Computed values

* Ag6N2O6SSe (R3, #146): PBEsol (remark: doubtful) mean electronic relative permittivity 5.652, long-wavelength refractive index (mean over directions) 2.377
* BaF6Mo (R-3, #148): r2SCAN (remark: doubtful: the run may have ended in a false, metastable or unconverged electronic or spin state; without LO-TO splitting) top optical phonon 628 cm-1
* LiRbTe (F-43m): LDA energy of formation -0.81 eV/atom
* CMnN2 (P-6m2, #187): AM05 largest spin moment on one atom 4.298 μB
* O3Te (Pnna, #52): WC energy of formation -0.91 eV/atom; vs experiment: O3Te (R-3c): formation enthalpy -348 kJ/mol (298 K)
* Cu4MgTi (F-43m, #216): HSE06 lowest optical phonon at the zone centre (negative if imaginary) 85.93 cm⁻¹
* O4Sr3Zn (Cmmm, #65): PBEsol volume 15.4 Å³/atom
* InY2Zn (P4/mmm, #123): vdW-DF-cx bulk modulus 65 GPa
* Al2Co4NbTi (Pmm2, #25): GAM (remark: doubtful: the average over energy may be far from the value at the Fermi level itself, and can even change the other way) density of states within about 0.2 eV of the Fermi level 1.020 states/eV per atom
* Ca3Hf2O9Pb (P-3m1, #164): PBEsol theoretical smallest direct gap 2.908 eV
* BaCuO2 (P4/mmm): PBEsol lowest optical phonon at the zone centre (negative if imaginary) 135.1 cm⁻¹
* CdO4S (I-4, #82): PBEsol density 3.256 g/cm³, mean distance to the nearest neighbour 1.604 Å, lattice constant a 5.293 Å, lattice constant c 7.589 Å, mean distance from the Cd site to its 4 nearest neighbours 2.168 Å; vs experiment: CdO4S (Pmn21): density 4.691 g/cm³ (293 K)
* HgMg3S2Se2 (Pmm2): PBEsol mean electron mass 0.18 m_e
* Zn3Pt6CoNi2 (C2/m), on the lattice of Mg3Pt6CoNi2: PBEsol density of states within about 0.4 eV of the Fermi level 0.862 states/eV per atom, spin polarisation near the Fermi level -37.46 %, largest spin moment on one atom 1.966 μB
* AsCu2S4Zn (I-42m, #121): r2SCAN density of states within about 0.2 eV of the Fermi level 0.376 states/eV per atom
* GaMn3 (Fm-3m, #225): r²SCAN+rVV10 (remark: not the ground state) volume 14.3 Å³/atom
* C4Ca3Fe4La (I4mm, #107), -1.5% isotropic strain within the (100) plane: SevenNet-0 (machine-learned potential) lowest optical phonon at the zone centre (negative if imaginary) 64.94 cm⁻¹
* GeLi2MgTe4 (I-4, #82), -1% isotropic strain within the (001) plane: LDA volume 29.9 Å³/atom
* KLuO2 (R-3m): PBEsol+D4 volume 14.8 Å³/atom
* ZrRuPdSi2 (I-4m2): SevenNet-0 (machine-learned potential) lowest optical phonon at the zone centre (negative if imaginary) 82.20 cm⁻¹
* Mn6Nb2TaV3 (Cmmm, #65): r2SCAN theoretical band gap 0.00 eV
* P2Ru2Ti (I4/mmm, #139): r2SCAN resistivity times mean free path, ρλ (along c) 9.363 10⁻¹⁶ Ω m²
* F4InKRb2 (Pm, #6): PET-MAD-S 1.6 (machine-learned potential) (remark: without LO-TO splitting) top optical phonon 305 cm-1
* LiCuSi4P6 (Cm): PET-MAD-S 1.6 (machine-learned potential) transverse speed of sound in a polycrystal 3.965 km/s, elastic Debye temperature 498.0 K